Crystal	Space group	Functional	Remark	Result
monoclinic WMo2S2Se4	#8	rev-vdW-DF2	-	formation energy per atom -0.8 eV atom⁻¹
trigonal Pd-Co-Au-In compound PdCo6Au2In3	#156	MACE-MPA-0 (machine-learned potential)	doubtful: it relaxed to a cell whose proportions differ from the given one's by over 8%	lowest ω_opt(Γ) (< 0 if imaginary) 34.23 cm⁻¹